First-principles data

With r2SCAN+rVV10, we obtain for initially bare Mo(100), after adsorbing 2.5 Cl per nm² (0.79 nm² cell) (remark: r2SCAN+rVV10's magnetism here may be an artefact) a mean Bader charge (added Cl bonded to 2 Mo) of -0.64 e and a mean Cl-Mo bond length (added Cl bonded to 2 Mo) of 2.487 Å.